According to a learned potential, quasi-harmonic to first order, on a structure that the potential relaxed and DFT didn't, GaPd2Y in Pnma has a mean linear thermal expansivity at 300 K calculated with a machine-learned force field (MLFF) of 12.5 ppm/K, an average Grüneisen parameter at 300 K from a machine-learning potential of 2.01, a thermal pressure coefficient αK_T at 300 K (MLIP) of 4.47 MPa/K, a linear thermal expansion coefficient along the a axis at 300 K from a machine-learning potential of 15.8 ppm/K, a linear thermal expansivity parallel to b at T = 300 K (machine-learned force field) of 3.5 ppm/K and a linear thermal expansion coefficient α_c at 300 K calculated with a machine learning interatomic potential of 18.4 ppm/K. According to PBEsol, from the optical spectrum, RhSiSr3 in P4/nmm (wavelength: 633, thickness: 10) has a ħω_p (Drude) of 2.08 eV. At the r²SCAN+rVV10 level, potassium germanium chloride in R3c shows a calculated bandgap of 3.63 eV. According to PBEsol, from the optical spectrum, Ga2Mg6Pd in P-62m (wavelength: 300, thickness: 10) has a ħω_p (Drude) of 5.31 eV. According to r²SCAN+rVV10, lead telluride in P-6m2 has a formation energy per atom of -0.44 eV/atom. When PbTe (Fm-3m) is measured, the formation enthalpy is -16.4 kcal/mol (298 K). At the r2SCAN meta-GGA level, LaBiGeO5 in Cc shows a net magnetization of 0.00 μB/atom. At the r²SCAN+rVV10 level, FHgI in R3m shows a formation energy per atom of -0.92 eV/atom. At the HSE06 hybrid DFT level, Na4O5W in P-1 shows a calculated bandgap of 5.11 eV. According to phonons alone in r²SCAN, at 300 K, CaZn in Pm-3m has an electron MFP at 300 K from r²SCAN of 7.5 nm. At the r²SCAN, of the electrons alone, at long wavelengths level, CsI3Zn in P-1 shows a refractive index (RI) of 1.782 and a birefringence Δn of 0.065. According to r²SCAN+rVV10, CdSb8As in R3m has a calculated bandgap of 0.00 eV. According to PBE0, F3Ge in P21 has a calculated min. direct gap of 6.30 eV and a volumetric mass density of 3.32 g cm⁻³.